Computed values

LiBeSb in P4/nmm
functional: r²SCAN
formation enthalpy: -0.02 eV atom⁻¹

BaCaGaIr in R3m, no. 160
functional: r²SCAN+SOC
formation enthalpy: -0.48 eV atom⁻¹

CdMg2S2Se4Zn3 in P1, no. 1, -4.5% (100) biaxial strain
functional: GGA-PBEsol
calculated direct band gap: 1.579 eV

ordered Zr0.2Ti0.8C in I4/m, no. 87
functional: PET-OMAD-S (machine-learned potential)
bulk elastic modulus: 222 GPa

ilmenite-type GeO3Zn, +1.5% (11-20) biaxial strain
functional: GGA-PBEsol
softest optical mode frequency at q = 0 (negative if unstable): 115.4 cm⁻¹
relative permittivity ε_r (electronic contribution, averaged over directions): 4.506
mean long-wavelength refractive index: 2.123

AuInS2 in R-3m, no. 166
functional: LAK
remark: doubtful
orientationally averaged effective hole mass (harmonic average): 0.647 m_0

Sb in P4/mmm
functional: LDA
density of states N(E) averaged over approximately E_F ± 0.4 eV: 0.480 states/eV per atom
maximum zone-centre vibrational frequency of the computational cell: 111.7 cm⁻¹

AsCuNa2S4 in I-42m, no. 121
functional: HSEsol
remark: doubtful: the cell is unstable against strain in DFT
elastic tensor component C11: 51.39 GPa
elastic tensor component C12: 38.73 GPa
elastic tensor component C13: 30.54 GPa
elastic tensor component C33: 78.49 GPa
elastic tensor component C44: -3.91 GPa

pyrite-type N2Sn
functional: r²SCAN
calculated direct band gap: 1.850 eV

HgCd4STe4 in R3m
functional: MACE-MPA-0 (machine-learned potential)
remark: without LO-TO splitting
highest-frequency Γ mode without LO–TO splitting: 243 cm⁻¹

Ag2BGaO4 in I-4, no. 82
functional: MACE-MPA-0+D3(BJ) (machine-learned potential)
elastic tensor component C44: 30.72 GPa
Poisson's ratio ν_H in the Hill approximation: 0.397
polycrystalline longitudinal elastic wave velocity v_l: 5.120 km/s
S-wave velocity of the polycrystalline material: 2.115 km/s
Debye temperature from elastic wave velocities: 316.5 K

CHf4O3 in Pm-3m, no. 221
functional: MS0
average volume per atom: 11.7 Å^3/atom